{"compound": "Na₁₀CaSn₁₂", "space_group": "I4̄3m, #217", "method": "r2SCAN+rVV10", "shear modulus [GPa]": 12, "Young modulus [GPa]": 32}
{"compound": "ScNiBC", "space_group": "P4/nmm, #129", "method": "PBEsol", "shear modulus [GPa]": 104, "Young modulus [GPa]": 263}
{"compound": "α-NaVO3", "space_group": "C2/c", "method": "r2SCAN", "shear modulus [GPa]": 21, "Young modulus [GPa]": 52}
{"compound": "CuCdSeI", "space_group": "Pna21", "method": "r2SCAN+rVV10", "shear modulus [GPa]": 14, "Young modulus [GPa]": 37}